Within PBEsol, RhTe2 (Pnnm) is found to have a density of states within about 0.2 eV of the Fermi energy of 0.744 states/eV per atom.
Within LDA, a (100) film of NbV (about 8 Å thick, with Cr for the outermost V) is found to have a density of states within about 0.2 eV of the Fermi energy of 1.204 states/eV per atom, a spin polarization around the Fermi energy of 19.68 % and a largest on-site spin moment of 1.683 μB.
Within PBEsol, W2TaC3 (P-6m2) is found to have a density of states within about 0.2 eV of the Fermi energy of 0.346 states/eV per atom, a G_VRH of 242.5 GPa, an aggregate Young's modulus Y (VRH) of 598.2 GPa, an elastic stiffness coefficient c11 of 656.1 GPa, an elastic stiffness coefficient c12 of 233.5 GPa and an elastic stiffness coefficient c13 of 172.4 GPa.
Rh2FeCr (Pmmm) was studied in LDA (remark: doubtful), where its density of states within about 0.2 eV of the Fermi energy equals 1.012 states/eV per atom, its mean Fermi speed equals 3.294 10⁵ m/s, its spin polarization around the Fermi energy equals 1.04 % and its largest on-site spin moment equals 2.255 μB.
TiSi(010) surface (Cmmm) (10.3 Å film) was studied in PBE, where its density of states within about 0.2 eV of the Fermi energy equals 0.706 states/eV per atom.
NiLaBN(001) surface (P4/nmm) (7.5 Å film) was studied in r²SCAN, where its density of states within about 0.2 eV of the Fermi energy equals 0.593 states/eV per atom.
Within PBEsol, Ta (Im-3m) is found to have a density of states within about 0.2 eV of the Fermi energy of 1.305 states/eV per atom and a mean Fermi speed of 6.148 10⁵ m/s.
Within RPBE, a (311)-oriented film of Al (about 11 Å thick, with Ag for the outermost Al) (remark: doubtful) is found to have a density of states within about 0.2 eV of the Fermi energy of 0.391 states/eV per atom.
LaAu (Cmcm) was studied in r²SCAN, where its density of states within about 0.2 eV of the Fermi energy equals 0.637 states/eV per atom and its mean Fermi speed equals 4.909 10⁵ m/s.
TaWO4 (Cmmm) was studied in PBEsol, where its density of states within about 0.2 eV of the Fermi energy equals 0.423 states/eV per atom.
rock-salt ZrC (Fm-3m) was studied in PBEsol, where its density of states within about 0.2 eV of the Fermi energy equals 0.156 states/eV per atom and its mean Fermi speed equals 5.601 10⁵ m/s.
Within PBEsol, TiN(001) surface (8.5 Å film) is found to have a density of states within about 0.2 eV of the Fermi energy of 0.523 states/eV per atom.